Calculated properties

formula & symmetry & system & theory & remark & result \\
\hline
TiV2CrN4 & #74 & Imma-ordered, unlike-pair fraction 46% & MACE-MPA-0 (machine-learned potential) & - & relative energy vs. P2/m ordering 0.053 meV atom⁻¹ \\
Ge2N2O & #44 & +2% (100) biaxial strain, out-of-plane dimension fixed & LDA & - & calculated direct band gap 3.183 eV \\
C16H4Cl4N4 & P-1 & +1% biaxial strain in the (001) plane & r2SCAN+D3(BJ) & doubtful & hole effective mass m_h* harmonically averaged over directions 1.711 m_0 \\
V7Ru & I4/mmm & - & MACE-MPA-0 (machine-learned potential) & - & bulk elastic modulus 215 GPa \\
CdZn4SSe4 & #119 & - & GAM & - & formation energy -0.55 eV per atom \\
MnIr2Zn & P4/mmm & - & PBEsol+SOC & not the ground state; doubtful & net spin moment 0.18 Bohr magnetons per atom \\
InGa6Sb5As2 & #160 & - & MACE-MPA-0 (machine-learned potential) & - & VRH shear modulus G 24.70 GPa; Hill-averaged Young's modulus 63.48 GPa; c11 88.66 GPa; c12 32.64 GPa; c13 25.91 GPa; c33 96.96 GPa \\
La4Fe4AlGa & #5 & - & HSEsol & - & DOS near E_F (about ±0.2 eV) 0.454 states/eV per atom; spin polarization P close to the Fermi level -23.30 %; largest atomic spin magnetic moment 3.038 Bohr magnetons \\
TiRu & #221 & using the TiCo cell parameters & PBEsol & - & DOS near E_F (about ±0.2 eV) 0.262 states/eV per atom; ⟨v_F⟩ 7.764 10⁵ m/s \\
Fe2Pd2Ni5 & #12 & +3% (010) biaxial strain, out-of-plane dimension fixed & SevenNet-l3i5 (machine-learned potential) & - & elastic strain energy 25.58 meV atom⁻¹; mean biaxial stress (tension positive) 10.53 GPa \\
HfTiBr6 & #162 & (11-20) in-plane biaxial strain of +1.5% & PBEsol+DMFT & - & calculated bandgap 0.29 eV \\
CoRh & #62 & - & r2SCAN+rVV10 & doubtful: it includes the strain energy of another functional's geometry & formation energy 0.01 eV per atom \\